Calculated properties

Al2BP2As(100) surface (space group I-4m2), film 5.5 angstroms in thickness; PBEsol+D3; computed band gap 0.00 eV
PtTe, (101) slab, approximately 14 Å thick; DFT (LDA); work function 5.05 eV
corundum-type indium(III) oxide, Cu_In defect, 25% Cu substitution; HLE17; net spin moment of the cell 2 μB; largest spin moment on one atom 0.785 μB
HfCoSi2 (space group Cmcm), (001) surface, 7.8 Å film; AM05 (remark: doubtful: it includes the strain energy of another functional's geometry); surface energy 1.87 J/m²
La2YRhPd2Sn3 (space group Amm2), (010) surface, 6.5 Å film; BEEF-vdW; density of states within about 0.2 eV of the Fermi level 0.850 states/eV per atom
HfTaSi (space group I4/mmm); vdW-DF-cx; formation energy -0.68 eV per atom
Sc4RhPd3 (space group P4/mmm); DFT (r2SCAN); formation energy -0.97 eV per atom
AlBAs2 (space group P1), S_As defect (site 6 of 6), substituted fraction x = 1/24; PBEsol+D3(BJ); net spin moment of the cell 0.999 μB; largest spin moment on one atom 0.099 μB
Na2MnH6 (space group Fm-3m); SevenNet-0 (machine-learned potential); volume 10.4 Å³ per atom
Cr3Si4 (space group I4/mmm), Al_Si defect (next to 6 Cr and 4 Si), substituted fraction x = 1/20; DFT (PBEsol); density of states within about 0.4 eV of the Fermi level 0.377 states/eV per atom
SrPdSb, (11-20) film, about 9 Å thick (on the ordered crystal's own axes); DFT (LDA); work function 4.11 eV
MoReS3Se (space group Cm), neutral V_S defect (site 3 of 6), 24-atom supercell; r²SCAN+D3(BJ); mean outward shift of the defect site's first shell of neighbours -0.035 Å; largest shift of a host atom 0.125 Å
Hf2Ni2Zn3 (space group C2/m), (100) surface, 4.1 Å film; DFT (r2SCAN); surface energy 2.01 J/m²
FeCo5Al6(010) surface (space group Cmmm), film 18.0 angstroms in thickness; hybrid DFT (HSE06); density of states within about 0.2 eV of the Fermi level 0.203 states/eV per atom
ThIrAl (space group P31m), Ru substituting for Ir (next to 3 Al and 6 Th), 1 in 9; DFT (r2SCAN); substitution energy 1.02 eV
BaTiO3 (BTO) (space group C2221); DFT (PBEsol); formation energy -3.21 eV per atom; vs measured: BaTiO3 (P4mm): formation enthalpy = -1659.8 kJ/mol (298 K)
RhNi3Si2(010) surface (space group Pmc21), film 13.8 angstroms in thickness; DFT (PBEsol); surface energy 2.44 J/m²
MnFePt6Ni (space group Fmm2); hybrid DFT (HSE06); magnetic moment 1.18 μB per atom
YB2C(010) surface (space group Pbam), film 10.2 angstroms in thickness; DFT (r2SCAN); surface energy 2.69 J/m²
La2HfO5 (space group Cmcm), neutral H_i defect, 48-atom supercell; MS1; computed widest gap near the Fermi level 3.317 eV; computed gap between filled and empty levels 0.471 eV
HgZn2SSe2 (space group I-4m2); Stillinger-Weber (force field); volume 23.5 Å³ per atom
Ca2LaZn3 (space group P4/mmm); DFT (PBEsol); formation energy -0.23 eV per atom
CaZn3Ge2(100) surface (space group C2/m), film 7.2 angstroms in thickness; HSE12s; computed band gap 0.00 eV
CeScSb (space group I4/mmm); DFT (PBEsol); volume 26.3 Å³ per atom